Computed values

We ran PBEsol on HgSnAsSb (space group I2<sub>1</sub>2<sub>1</sub>2<sub>1</sub>, #24) (on the lattice of CdSnAsSb) and found that its DOS near E<sub>F</sub> (about ±0.2 eV) is 0.090 states/eV per atom.
We ran HSE06 on Hg2GeSiBi4 (space group I-4) and found that its DOS near E<sub>F</sub> (about ±0.2 eV) is 0.079 states/eV per atom.
We ran HSE06 on TaSi<sub>2</sub> (space group Cmcm, #63) and found that its DOS near E<sub>F</sub> (about ±0.2 eV) is 0.329 states/eV per atom.
We ran HSE06 on BaRuPb2O6 (space group R-3) (on the lattice of CaRuPb2O6) and found that its DOS near E<sub>F</sub> (about ±0.2 eV) is 0.180 states/eV per atom, its degree of spin polarisation around E<sub>F</sub> is 100 % and its largest atomic spin magnetic moment is 1.498 Bohr magnetons.
When Y<sub>2</sub>ZrIn<sub>2</sub> (space group Immm, #71) is calculated with LDA (VWN), the DOS near E<sub>F</sub> (about ±0.2 eV) is 1.134 states/eV per atom.
We ran v2-sregTM on PdPtSi<sub>2</sub> (space group Pmn2<sub>1</sub>, #31) and found that its DOS near E<sub>F</sub> (about ±0.2 eV) is 0.271 states/eV per atom.
When Ca2InCuP2 (space group P-6m2) (on the lattice of Ca2AuCuP2) is calculated with r2SCAN+SOC, the DOS near E<sub>F</sub> (about ±0.2 eV) is 0.417 states/eV per atom.
When CaZr<sub>2</sub>Ir<sub>2</sub> (space group I4/mmm, #139) (+3% biaxial strain in the (001) plane) is calculated with r²SCAN, the DOS near E<sub>F</sub> (about ±0.2 eV) is 0.769 states/eV per atom, the energy difference ΔE with respect to the unstrained lattice is 18.55 meV per atom and the mean in-plane stress σ<sub>∥</sub> (positive = tensile) is 4.336 GPa.
When Ti6GaSi (space group P-6m2) is calculated with r²SCAN, the DOS near E<sub>F</sub> (about ±0.2 eV) is 0.628 states/eV per atom.
We ran LDA on HfRhCuSn (space group F-43m, #216) and found that its DOS near E<sub>F</sub> (about ±0.2 eV) is 0.291 states/eV per atom and its mean Fermi speed is 2.899 10⁵ m/s.
We ran WC on B2 NiMn (space group Pm-3m, #221) (+4.5% uniaxial strain along [111]) and found that its DOS near E<sub>F</sub> (about ±0.2 eV) is 0.780 states/eV per atom, its mean Fermi speed is 3.279 10⁵ m/s, its degree of spin polarisation around E<sub>F</sub> is -59.08 % and its largest atomic spin magnetic moment is 3.511 Bohr magnetons.
We ran N12 on 2H-TaSe2 (space group P63/mmc) and found that its DOS near E<sub>F</sub> (about ±0.2 eV) is 0.808 states/eV per atom.
When BaPdInSn (space group R3m, #160) is calculated with PBEsol, the DOS near E<sub>F</sub> (about ±0.2 eV) is 0.514 states/eV per atom, the mean Fermi speed is 5.277 10⁵ m/s, the polycrystalline shear modulus in the Voigt-Reuss-Hill approximation is 21.57 GPa, the Young's modulus (Voigt–Reuss–Hill average) is 56.74 GPa, the elastic constant C<sub>11</sub> is 91.79 GPa and the elastic constant C<sub>12</sub> is 46.10 GPa.
We ran r2SCAN+rVV10 on Hf<sub>3</sub>S<sub>2</sub>SeTe<sub>3</sub> (space group R3, #146) (-2% biaxial strain in the (0001) plane) and found that its DOS near E<sub>F</sub> (about ±0.2 eV) is 0.170 states/eV per atom.
We ran PBEsol+SOC on Lu4Au3Li (space group P4/mmm) (on the lattice of Y4Au3Li) and found that its DOS near E<sub>F</sub> (about ±0.2 eV) is 0.524 states/eV per atom.
We ran mBEEF on Ca<sub>4</sub>La<sub>4</sub>IrRu (space group I4/mmm, #139) (-1% biaxial strain in the (001) plane) and found that its DOS near E<sub>F</sub> (about ±0.2 eV) is 0.834 states/eV per atom.
We ran LDA on CaCo<sub>2</sub>SiP (space group I4mm, #107) and found that its DOS near E<sub>F</sub> (about ±0.2 eV) is 0.584 states/eV per atom.
We ran r²SCAN on PtCuPSe2 (space group Cmc21) (on the lattice of PtCuPS2) and found that its DOS near E<sub>F</sub> (about ±0.2 eV) is 0.064 states/eV per atom.
When Ga<sub>4</sub>NAs<sub>3</sub> (space group Pmm2, #25) is calculated with PBEsol, the DOS near E<sub>F</sub> (about ±0.2 eV) is 0.038 states/eV per atom.
When Ti2HfMoC4 (space group P2/m) is calculated with HSE06, the DOS near E<sub>F</sub> (about ±0.2 eV) is 0.309 states/eV per atom.
When ZrTa (space group P4/nmm) is calculated with HSE03, the DOS near E<sub>F</sub> (about ±0.2 eV) is 1.105 states/eV per atom, the mean Fermi speed is 4.088 10⁵ m/s, the polycrystalline shear modulus in the Voigt-Reuss-Hill approximation is 52.50 GPa, the Young's modulus (Voigt–Reuss–Hill average) is 137.9 GPa, the elastic constant C<sub>11</sub> is 199.0 GPa and the elastic constant C<sub>12</sub> is 84.77 GPa.
We ran AM05 on BaPt2Al2 (space group I4/mmm) (on the lattice of BaPt2Zn2) and found that its DOS near E<sub>F</sub> (about ±0.2 eV) is 0.539 states/eV per atom.
When Ta<sub>2</sub>ZrMoP<sub>4</sub> (space group P3m1, #156) is calculated with LDA, the DOS near E<sub>F</sub> (about ±0.2 eV) is 0.315 states/eV per atom.
We ran PBEsol on ordered AlP<sub>0.75</sub>Sb<sub>0.25</sub> (space group R3m, #160) and found that its DOS near E<sub>F</sub> (about ±0.2 eV) is 0.053 states/eV per atom.